Simulation summary

At the PBE level, H2NbSbO6 (space group R-3) shows a formation energy of -1.46 eV/atom.
At the PBEsol level, HfSiC2 (space group P63mc, hexagonal) (at 10 GPa) shows a change in volume of -5.073 %.
At the PBE level, osbornite (TiN) (+1.5% uniaxial strain along [111], other dimensions held) shows a density of states within about 0.2 eV of the Fermi level of 0.435 states/eV per atom, a mean Fermi velocity of 6.854 10⁵ m/s, an energy relative to the unstrained cell of 3.087 meV/atom and a uniaxial stress, positive in tension of 7.085 GPa.
According to PW91, Na2ZnNbO4 (space group P-6m2, hexagonal) (on the lattice of Na2ZnVO4) has a density of states within about 0.2 eV of the Fermi level of 0.110 states/eV per atom.
According to PBE+D3(BJ), an ultrathin sheet of ordered In0.5Ga0.5S (on the lattice of InGaSe2) (remark: doubtful) has an ionization energy of 6.11 eV.
According to PBE, MnFeCo2Ni4 (space group P-4m2, tetragonal) has a volume of 11.3 Å³/atom.
According to PBEsol+D3, ordered Ge0.5Si0.5O2 (space group Cm, monoclinic) (Cm order with 25% unlike pairs) (remark: doubtful: it includes the strain energy of another functional's geometry) has a formation energy of -2.08 eV/atom.
At the PET-OMAD-S (machine-learned potential) level, In2Ga2Se3Te (space group P3m1, trigonal) (remark: doubtful: it includes the strain energy of another functional's geometry) shows a formation energy of -0.41 eV/atom.
At the PBEsol level, Co3Fe (space group Pm-3m) shows a density of 9.093 g/cm³, a mean distance to the nearest neighbour of 2.467 Å, a lattice constant a of 3.489 Å and a mean distance from the Co site to its 12 nearest neighbours of 2.467 Å.
According to RPBE, Ba3LaBi2 (space group Immm, orthorhombic) (remark: doubtful: it includes the strain energy of another functional's geometry) has a formation energy of -0.67 eV/atom.
According to PBEsol, InGaAlAs3 (space group Cm, monoclinic) (Cm order with 57% unlike pairs) has a mean electron effective mass of 0.05 m_e.
At the SevenNet-l3i5 (machine-learned potential) level, Nb2WCN2 (space group Pm, monoclinic) shows a shear modulus (Hill average) of 76.53 GPa, a Young's modulus (Hill average) of 210.0 GPa, a Poisson's ratio (Hill average) of 0.372, a longitudinal speed of sound in a polycrystal of 6.205 km/s, a transverse speed of sound in a polycrystal of 2.802 km/s and an elastic Debye temperature of 415.2 K.
At the AM05 level, ScTaO4 (space group P-4m2, tetragonal) (on the lattice of VTaO4) (remark: doubtful) shows a mean electron effective mass of 0.61 m_e.
According to PBEsol, SnGeN2 (space group Ima2) (+3.6% shear strain between [001] and [100]) has a mean distance to the nearest neighbour of 1.952 Å, a shortest distance from N to its first shell of neighbours of 1.831 Å and a longest distance from N to its first shell of neighbours of 1.909 Å.
At the LDA level, AlGaHfMoO8 (space group Cm, monoclinic) (-2.4% biaxial strain in the (010) plane) shows a calculated band gap of 1.67 eV.
At the LDA level, AlGaO3 (space group R3c) shows a density of 5.438 g/cm³, a mean distance to the nearest neighbour of 1.866 Å, a lattice constant a of 4.840 Å, a lattice constant c of 13.07 Å and a mean distance from the Ga site to its 6 nearest neighbours of 1.983 Å.
According to r²SCAN, InGeSbTe4 (space group I-4m2, tetragonal) has a density of states within about 0.2 eV of the Fermi level of 0.316 states/eV per atom.
At the PBEsol level, NaLiNb2O6 (space group R3, rhombohedral) (+3.6% biaxial strain in the (0001) plane, other dimensions held) shows a calculated smallest direct gap of 2.999 eV.
According to revTPSS, ZrSeTe (space group P-6m2, hexagonal) (on the lattice of MoSeTe) has a density of states within about 0.2 eV of the Fermi level of 0.744 states/eV per atom.
At the AM05 level, NbMoCSi (space group P3m1, trigonal) (P3m1 order with 14% unlike pairs) shows a density of states within about 0.4 eV of the Fermi level of 0.611 states/eV per atom.
According to LDA, TaSi (space group Cmmm, orthorhombic) has a transverse speed of sound in a polycrystal of 2.848 km/s and an elastic Debye temperature of 382.3 K.
At the PBEsol level, TaSiC2 (space group P3m1, trigonal) shows a lowest optical phonon at the zone centre (negative if imaginary) of 140.0 cm⁻¹.
At the TPSS level, 2H-WSSe (space group P63mc, hexagonal) (remark: doubtful: it includes the strain energy of another functional's geometry) shows a formation energy of -0.66 eV/atom.
According to HSE06@PBE, YGa2N3 (space group Cm) (at 7.5 GPa) has a calculated band gap of 2.57 eV.